DFT results

| Formula | Space group | Case | Functional | Remark | Result | observed |
|---|---|---|---|---|---|---|
| Sr3Al4O9 | P-1 | (010) surface, ending in Sr over O, from the bulk band edges | DFT-r2SCAN | - | ionization potential 4.94 eV | - |
| BaSO₄ | Pnma | point defect K_Ba, defect formation energy minimized over growth conditions | r2SCAN with HSE06 band edges | further charges may be stable | E_form (E_F at midgap) -1.43 eV | - |
| BiCrO4F | C2/m | (001) surface, ending in O over CrO, from the bulk band edges | DFT-r2SCAN | - | electron affinity (EA) 6.12 eV | - |
| L21 Co₂NbGa(110) slab | - | Co₂NbGa-terminated, with Co₂NbGa beneath | DFT-r2SCAN | - | E_vac − E_F 4.43 eV | - |
| Ag10Si4O13 | P-1 | self-trapped electron | DFT-r2SCAN | no self-trapped carrier was found | stabilisation energy of the self-trapped state 0.00 eV | - |
| AgHg₂BS₄ | Pmn2₁ | electron self-trapping | DFT-r2SCAN | no self-trapped carrier was found | stabilisation energy of the self-trapped state 0.00 eV | - |
| scheelite-type RbIO₄ | - | point defect V_O | r2SCAN with HSE06 band edges | further charges may be stable | PL FWHM (300 K, electron capture, initial charge +1) 0.49 eV | - |
| Sc2Fe3Si | P63/mmc | (0001) surface, ending in Si over Sc and, on the other side, ending in Sc over 3 Fe | DFT-r2SCAN | - | mean E_surf 2.17 J/m2; tensile surface stress averaged over both faces and all in-plane directions 2.4 N/m | - |
| HfNi₄P₂ | P4₂/mnm | dilute Al dopant | DFT-r2SCAN | it replaces Ni | enthalpy of solution at saturation 0.71 eV; ΔV on adding the solute 4.2 Å³ per solute atom | - |
| Mo₂N(100) slab | Pbcn | terminated by a half layer of N, with 2 Mo beneath | DFT-r2SCAN | - | E_vac − E_F 5.01 eV | Mo2N (phase not stated): work function = 5.33 eV |
| alpha-quartz SiO₂ | - | Hf_Si-Liᵢ associate | DFT-r2SCAN | the host may rearrange around Hf_Si–Li_i(-1) | E(+1/-1) - E_VBM 5.35 eV | - |
| Al₂Si₂O₇ | C2/m | point defect Ti_Al | r2SCAN with HSE06 band edges | The perfect crystal gains by a distortion that a defect or a carrier set off in another calculation, so it is probably unstable at 0 K, and these numbers are for the undistorted form; Its formation energy is below zero at every Fermi level, so either the crystal takes up this defect in bulk, or a competing phase that would limit it isn't listed | number of unpaired spins in charge state +1 0.00; number of unpaired spins in charge state 0 1; number of unpaired spins in charge state -1 2; number of unpaired spins in charge state -3 2 | - |
| Pb₂B₂O₅ | P1 | point defect C_O, Wyckoff position 1a (0.9, 0.43, 0.41) | r2SCAN with HSE06 band edges | further charges may be stable | E(+4/+3) - E_VBM 1.60 eV; E_CBM - E(+4/+3) 2.17 eV; E(+3/+1) - E_VBM 2.10 eV; E_CBM - E(+3/+1) 1.66 eV; E(+1/0) - E_VBM 2.26 eV; E_CBM - E(+1/0) 1.51 eV | - |
| half-Heusler ScAuSn | F4̄3m | point defect In_Sn | DFT-HSE06 | - | E(0/-1) - E_VBM 0.03 eV; E_CBM - E(0/-1) 0.28 eV | - |
| hexagonal La2O3 | P-3m1 | vacancy of La next to a vacancy of O | DFT-HSE06 | v_La–v_O(-5) may not be converged | E(-3/-5) - E_VBM 5.27 eV; E_CBM - E(-3/-5) 0.04 eV | - |
| Y₂ZnO₄(311) slab | C2/m | terminated by 2 Y, with ZnO₄ beneath | DFT-r2SCAN | - | surface energy σ 1.00 J/m2 | - |
| EuZnSi(101̄0) slab | P6₃/mmc | terminated by 2 Eu, with ZnSi beneath and, on the other side, ZnSi-terminated, with ZnSi beneath | DFT-r2SCAN | - | mean E_surf 1.37 J/m2; tensile surface stress averaged over both faces and all in-plane directions 0.7 N/m | - |
| WMoS4 | P-3m1 | S on Mo's site, in the growth that favours it most | r2SCAN+rVV10 with HSE06 band edges | further charges may be stable | formation energy at the VBM for charge state 0 3.44 eV; formation energy at the VBM for charge state -1 4.14 eV; formation energy at the VBM for charge state -2 5.10 eV | - |
| K₂PbNi(NO₂)₆(110) slab | Fm3̄ | O-terminated, with 2 O, 2 N, O and 2 O beneath | r2SCAN+U | - | E_SS − E_V (filled surface states) 1.17 eV; unoccupied surface-state depth (E_c − E_ss) 0.23 eV; direction-averaged surface stress (tensile positive) -0.1 N/m | - |
| Sc₃ZrSn₂C₂(0001) slab | P3m1 | Sc-terminated, with C, Sc, Sn and Zr beneath and, on the other side, Sn-terminated, with Sc, C and Zr beneath | DFT-r2SCAN | - | mean E_surf 1.75 J/m2; tensile surface stress averaged over both faces and all in-plane directions 1.0 N/m | - |
| K3CeP2S8 | P21/c | (010) surface, ending in K over K and S, from the bulk band edges | DFT-HSE06 | - | ionization potential 5.21 eV | - |
| Zn₃BeS₄(100) slab | P4̄3m | terminated by a half layer of Zn, with 2 S beneath, from the bulk band edges | DFT-HSE06 | - | ionization potential 6.19 eV | - |
| LaTa₃O₉ | C2/m | point defect W_Ta, 4i position, fractional coordinates 0.25, 0, 0.73 | DFT-HSE06 | further charges may be stable | E(+1/0) - E_VBM 3.31 eV; E_CBM - E(+1/0) 0.48 eV | - |
| Ruddlesden–Popper Nd₂Ti₂O₅S₂ | - | point defect F_O, 8g site at (0, 0.5, 0.1) | r2SCAN with HSE06 band edges | further charges may be stable | number of unpaired spins in charge state +1 0.00; number of unpaired spins in charge state 0 1 | - |